When PuBr3-type DyCl3(021) on top of hexagonal WSe2(0001) is calculated with r²SCAN+rVV10, the work of separation is 0.138 J m-2, the closest atomic contact across the interface is 3.31 Å and the interface dipole is -0.0307 eV.
When cubic CoAl2O4(100) on top of cubic Si(100), fit 2 is calculated with r²SCAN+rVV10, the work of separation is 2.39 J m-2, the closest atomic contact across the interface is 1.69 Å and the interface dipole is 0.651 eV.
When cubic LuPd(110) on top of bcc W(110) is calculated with r²SCAN+rVV10, the work of separation is 3.45 J m-2, the closest atomic contact across the interface is 2.58 Å and the interfacial contact potential is -1.45 eV.
We ran r²SCAN+rVV10 on Fm-3m CeO2(110) on F-43m ZnS(110) and found that its work of separation is 1.25 J m-2, its closest atomic contact across the interface is 1.97 Å and its interface dipole is -2.53 eV.